Computed values

## SiO2(101) (α-cristobalite, 4.9 single silanols/nm²), reaction O-GeH3* + H2O → O-GeH2(OH)* + H2 (co-reactant's ligand exchange; following O-H* + Ge2H6 → O-GeH3* + GeH4; the grafted Ge is bonded to one O of the surface; GeH3 = germyl), simulation cell of area 1.63 nm²
HSE06-D3(BJ)//r2SCAN+rVV10 with a ωB97M-V cluster correction results
remark: r2SCAN+rVV10 missed its lab check on barriers
transition-state energy above the adsorbed reactants: 2.09 eV
saddle-point energy relative to the reactant asymptote: 1.41 eV
reverse barrier from the adsorbed products: 2.03 eV